Computed values

CsHgScTe3 (Cmcm, no. 63), temperature: 300, bands: hse06, carriers: holes, doping: 19 by phonons at Γ and the response to a field (r²SCAN) → static permittivity, as AMSET was given it 25.4, polar phonon's effective energy 16 meV
CuCdAuSiTe4 (Pc) by phonons at Γ and the response to a field (r²SCAN+rVV10) → static permittivity, as AMSET was given it 13.6